First-principles data

## amorphous In-Ga oxide (In:Ga = 3:1), O atom (bonded to 4 In; 3.24 Å from the defect) at an O vacancy holding one H (charge -1; as H on metal; the missing O was bonded to 3 In and 1 Ga; nearest metals Ga at 1.7 Å, In at 1.9 Å, In at 2.4 Å, In at 2.5 Å and In at 3.6 Å)
LAK on r²SCAN geometries results
remark: such values missed their lab check; a learned potential made the glass; it may ionize in a larger cell; metals trap two of the electrons, and in HSE06 such forms are almost never as stable as charge +1
¹⁷O quadrupolar coupling constant C_Q: -2.05 MHz

## hydroxylated MgO(111), with 13.1 bridging OH per nm², after adsorbing 4.4 HCl per nm², 0.92 nm² cell
r²SCAN+rVV10 results
remark: a rebuilt layer, which a real surface needn't reach
q_H from Bader charge analysis, averaged over added H with 1 O in the first coordination shell: 0.63 e
mean H-O bond length for added H bonded to 1 O: 1.014 Å

## potassium tantalum oxide [Pm-3m, #221], mode I cleavage on (100), cubic perovskite, cut between planes 2.00 Å apart, K–O-terminated on one side and Ta–O-terminated on the other
DFT-r2SCAN results
rigid decohesion energy at an opening of 0.15 Å: 0.160 J m⁻²
rigid decohesion energy at an opening of 0.3 Å: 0.511 J m⁻²
rigid decohesion energy at an opening of 0.45 Å: 0.928 J m⁻²
rigid decohesion energy at an opening of 0.6 Å: 1.349 J m⁻²
rigid decohesion energy at an opening of 0.8 Å: 1.866 J m⁻²
rigid decohesion energy at an opening of 1.05 Å: 2.412 J m⁻²

## Al3Sc [Pm-3m], L12 structure, in uniaxial strain normal to (100), lateral lattice held
DFT-r2SCAN results
frequency of the softest non-translational phonon mode in a small supercell under 9% tensile strain (negative values denote imaginary modes): 3.25 THz
frequency of the softest non-translational phonon mode in a small supercell under 12% tensile strain (negative values denote imaginary modes): 1.70 THz

## vacuum-separated HfO2 (100) slab containing 6 cation planes and constructed from the antipolar orthorhombic structure (space group Pbca), 2 adsorbed NH3 per face per 26 Å² surface unit cell, indices based on a 10.0 × 5.2 × 5.0 Å unit cell
HSE06 on r²SCAN+rVV10 geometries results
remark: not checked against measurements
surface energy σ (mean of both faces, relative to the crystal and free NH3 at 0 K): 0.64 J m⁻²
energy with respect to the bulk monoclinic (P21/c) phase and isolated NH3 at 0 K: 232.5 meV per cation

## reaction Ti(CH3)Cl3(g) + 2 SiHCl3(g) + 4 H2(g) → TiSi2(s) + CH4(g) + 9 HCl(g)
CCSD(T) with measured sublimation enthalpies and rev-vdW-DF2's formation energy of the solid results
ΔH_r at 298 K: 5.11 eV

## reaction Al(CH3CH(CH2)CH3)2(iPr-amd)* → Al(CH3CH(CH2)CH3)(iPr-amd)* + CH3CH(CH2)CH3* on Al-terminated NiAl(100), iPr-amd: N,N'-diisopropylacetamidinate
optB88-vdW//rev-vdW-DF2 results
remark: this method puts whole depositions too far uphill
reaction energy with each species adsorbed separately: -1.31 eV

## amorphous In-Ga-Zn oxide (In:Ga:Zn = 5:1:6), O atom (neighbours Ga at 1.86 Å (which has 4 O), In at 2.13 Å (4 O), In at 2.19 Å (5 O); 1.49 Å from the defect) at an O vacancy (charge +2; the missing O was bonded to 2 In and 1 Ga; nearest metals Ga at 1.8 Å, In at 2.4 Å, In at 2.6 Å, Zn at 3.2 Å and In at 3.5 Å)
LAK ΔSCF on r²SCAN geometries results
remark: not checked against measurements; a learned potential made the glass; without the cell's charged background, about 0.2 eV higher per unit of positive charge
ΔBE(O 1s) relative to the O mean in the defect-free film: 0.64 eV

## aqueous species Zn(H2PO4)3(H2O)3⁻, octahedral, singlet, ligand bound by 2 phosphoryl O and 1 phosphoryl OH, protonated at coordinated phosphoryl O and phosphoryl O ×5; ligand, in any protonation state: phosphate
B3LYP-D4/C-PCM with 12 explicit outer waters results
d_av(Zn–O_phosphoryl): 2.097 Å
mean bond length from Zn to the ligand's phosphoryl OH: 2.255 Å
average Zn–OH₂ bond length: 2.131 Å
H-bond count with outer waters (solute as donor): 5
number of HOH···solute hydrogen bonds from the outer waters: 9

## (01-12) InF3, ligand transfer F* + AlCl(CH3)2 → Cl* + AlF(CH3)2, which hands Cl to a top In atom (originally bonded to 6 F; already with 1 Cl in place of as many F), 1.17 nm² slab cell
HSE06-D3(BJ)//r²SCAN+rVV10 results
remark: r2SCAN+rVV10 missed its lab check on barriers; a barrierless path may exist; a higher saddle may lie on the way; a lower path may exist; other bonds change too; the barrier may be largely the molecule's release from another site
activation energy from the adsorbed state: 1.34 eV
saddle-point energy relative to the separated reactants: -0.82 eV
barrier for the reverse step, starting from the adsorbed products: 1.67 eV

## gallium mononitride, vacant N site adjacent to Ga-site Fe, net spin moment: 4 μB for charge 0, 3 μB for charge -1
DD-r²SCAN results
remark: such values missed their lab check
optical ionization energy (vertical) for electron detrapping from charge -1: 1.72 eV
vertical emission energy for recombination of a valence band hole with the defect in charge state -1: 1.97 eV

## Si(110) with all other surface sites terminated by H, reaction SnH3* + H* → SnH2* + H2(g) (elimination from an adsorbed fragment; the group's H leaves with the other site's H) at two bonded surface atoms (Ge-SnH3 and Ge-H), A_cell = 1.25 nm²
r²SCAN+rVV10 results
remark: not checked against measurements
reaction energy to the infinitely separated products, at the most favorable site found: 1.18 eV

## the reaction N2H4* → NH2NH* + H* on Mo(110) precovered with 1.7 C6H6 per nm², 1.75 nm² cell
r²SCAN+rVV10//rev-vdW-DF2 results
remark: the same calculation in rev-vdW-DF2 missed its lab check on clean surfaces' barriers; the clean surface's cell may differ in width
coverage-induced shift of the transition-state energy from its clean-surface value, both relative to the gas phase: 0.30 eV

## H-terminated Si(110) (apart from the reaction site), band of the wag of BH2 bonded to Ge (one mode per cell) at the reacting site after the step BH3(g) → BH2* + H* (at two bonded surface atoms (bare Ge and bare Ge)), 1.3 nm² per periodic cell
r²SCAN+rVV10 results
remark: not checked against measurements; the product may have lower forms
integrated IR absorption intensity per cell, polarised along the surface normal: 2.0 km/mol

## Dy2O3 [Ia-3], Br on O's site, with the pure elements as reservoirs
DFT-HSE06 results
remark: a lower state may be missing; the guest's 4f shell is frozen; not checked against measurements
midgap formation energy: 4.19 eV
preferred defect charge q with the electron chemical potential at mid-gap: 1 e
formation energy (charge +1, Fermi level at VBM): 1.46 eV
formation energy (charge 0, Fermi level at VBM): 6.19 eV
formation energy (charge -1, Fermi level at VBM): 11.59 eV

## 4-atom In cluster on bare CoSi2(111), ending in a Si-Co-Si trilayer, unreacted on the surface
r²SCAN+rVV10 results
remark: this method missed its lab check
E(heaped or upright) − E(flat-lying): 0.24 eV

## gas-phase dissociation TeH(NMe2)⁺ → TeH + NMe2⁺ (rearranged)
ωB97M-V//ωB97X-D3(BJ) results
remark: not checked against measurements; the ion is at best metastable
ΔE of dissociation at 0 K: -0.16 eV

## α-cristobalite SiO2(101) surface with 4.9 single silanol groups per nm², band of the Si-O stretch of O bonded to In and Si (one mode per cell) at the reacting site after the step O-SiMe3* + InMe3 → O-InMe2* + SiMe4 (earlier: SiMe3(NMe2) binds at O-H and loses NMe2 as HNMe2), 1.6 nm² per periodic cell
r²SCAN+rVV10 results
remark: such values missed their lab check in r2SCAN+rVV10; the product may have lower forms
harmonic wavenumber: 1015 cm^-1
harmonic frequency with H replaced by D: 1015 cm^-1

## alpha-Al2O3 [R-3c], Cl on O's site next to Y on Al's site, charge +2, spin 1/2, about C1 symmetry, nucleus: Al with 6 O at 1.84 to 1.96 Å, 1.93 Å from the atom with the most spin
r²SCAN on HSE06 geometries results
²⁷Al nuclear quadrupole coupling constant (NQCC): 2.78 MHz
Voronoi atomic spin population ρ: -0.003 electrons

## a rearranged form of hydroxylated tetragonal SrTiO3(001), SrO-ended, with OH that bridge two Sr and lattice OH, after adsorbing 6.6 HF per nm², 1.21 nm² cell
r²SCAN+rVV10 results
remark: a rebuilt layer, which a real surface needn't reach
highest occupied state of the slab's upper half relative to the vacuum level: -6.13 eV
E_CBM − E_vac for the slab's top half: -3.45 eV

## Zn-Zr co-doped wurtzite AlN with 16.7% Zn and 16.7% Zr on the cation sites, (0001) thin film, +3% epitaxial strain, one Al32Zn8Zr8N48 SQS supercell, lowest unconstrained path found for ferroelectric switching of 48 f.u.
HSE06 on r²SCAN+rVV10 geometries results
calculated band-gap energy (at the transition state): 2.78 eV

## gallium monoarsenide, Ga-site Cr, charge -1, spin 2, about Cs symmetry, nucleus: Ga with 4 As at 2.44 to 2.47 Å, 3.99 Å from the atom with the most spin, mean of 4 alike
r²SCAN on HSE06 geometries results
Voronoi atomic spin population ρ: 0.013 electrons

## Ir(111) slab with a p(2×2) array of O adatoms in threefold fcc positions (¼ monolayer), Cl atom (bonded to Si, and to Ir of the surface) of intact adsorbed SiCl2, adsorbed at a surface density of 0.98 × 10¹⁴ per cm²
RPBE ΔSCF on r²SCAN+rVV10 geometries results
remark: not checked against measurements; a bond of the surface opens
Cl 2p3/2 binding energy shift relative to Cl bonded to Si in gas-phase SiCl2 (work function of the adsorbate-free surface added): -1.86 eV

## Be-doped antipolar orthorhombic Pbca ZrO2 with 3.12% Be on the cation sites and 1.56% charge-compensating O vacancies on the O sites, epitaxially strained to the (111) plane of the polar phase at 0% biaxial strain, in its own lowest-energy orientation, single Zr31BeO63 SQS
DFT (LDA) results
remark: not checked against measurements
total energy relative to the ferroelectric orthorhombic (Pca2_1) film: -10.7 meV per formula unit